Calculated properties

Au2Ba4AsP in P2/m by r2SCAN+rVV10 and r2SCAN -> frequency of the most intense IR-active phonon 174 cm-1, IR intensity of the most intense mode 615 km/mol, total integrated IR intensity 2656 km/mol, wavenumber of the highest-lying longitudinal polar phonon 224 cm-1
NdTm3S6 in P21/m by r2SCAN meta-GGA -> frequency of the most intense IR-active phonon 189 cm-1, IR intensity of the most intense mode 1379 km/mol, total integrated IR intensity 4793 km/mol, wavenumber of the highest-lying longitudinal polar phonon 355 cm-1
VTiO3 in R-3 by PBEsol+U -> frequency of the most intense IR-active phonon 566 cm-1, IR intensity of the most intense mode 1941 km/mol, total integrated IR intensity 6416 km/mol, wavenumber of the highest-lying longitudinal polar phonon 675 cm-1
BiPdLa in F-43m by r2SCAN+rVV10 and r2SCAN -> frequency of the most intense IR-active phonon 130 cm-1, IR intensity of the most intense mode 193 km/mol, total integrated IR intensity 195 km/mol, wavenumber of the highest-lying longitudinal polar phonon 138 cm-1
Cs3Mo2I9 in P63/mmc by r2SCAN+U+rVV10 and HSE06 -> frequency of the most intense IR-active phonon 201 cm-1, IR intensity of the most intense mode 232 km/mol, total integrated IR intensity 583 km/mol, wavenumber of the highest-lying longitudinal polar phonon 207 cm-1
SnFeCu2S4 in I-42m by r2SCAN and PBEsol+U -> frequency of the most intense IR-active phonon 325 cm-1, IR intensity of the most intense mode 484 km/mol, total integrated IR intensity 1268 km/mol, wavenumber of the highest-lying longitudinal polar phonon 339 cm-1
Ag2Y2SeS3 in Cm by r2SCAN meta-GGA -> frequency of the most intense IR-active phonon 201 cm-1, IR intensity of the most intense mode 742 km/mol, total integrated IR intensity 3582 km/mol, wavenumber of the highest-lying longitudinal polar phonon 319 cm-1
Al2BiLaO6 in Imm2 by r2SCAN meta-GGA -> frequency of the most intense IR-active phonon 414 cm-1, IR intensity of the most intense mode 1876 km/mol, total integrated IR intensity 9924 km/mol, wavenumber of the highest-lying longitudinal polar phonon 769 cm-1